Hf in siliceous MER zeolite containing 1 Ge; PBE-D4; BE of H₂O: 79.6 kJ mol⁻¹; ρ: 2.08 g/cc; PLD: 2.5 angstrom